DFT results

Ba2PbMoO6 (space group R3, No. 146) by PBEsol with ACBN0's U's → mean U of the most electronegative anion's p shell by ACBN0 7.0 eV